* OsRuB4 [Pmm2], (110)-oriented surface, d_slab = 7.3 Å: PBE (remark: doubtful: it includes the strain energy of another functional's geometry) E_surf 2.05 J/m2